Compound, Case, Theory, Remark, Mean energy of the minority-spin Pb s level in the conduction band (above the valence band edge) [eV], Bottom of the minority-spin Pb s level in the conduction band (above the valence band edge) [eV], Top of the minority-spin Pb s level in the conduction band (above the valence band edge) [eV], Filling of the minority-spin Pb s level in the conduction band [%], Share on Pb of the minority-spin Pb s level in the conduction band [%]
InGaZnO4 (space group R3m) with 6.25% Pb substitution on the In sublattice (7.7×10²⁰ cm⁻³), "crystal with Ga and Zn in separate layers, periodic array of neutral dopants, at the undoped r2SCAN lattice, no spin-orbit coupling", LAK on r2SCAN geometries, not checked against measurements; its carriers are neither clearly free nor bound, 2.09, 1.98, 2.17, 0.0, 32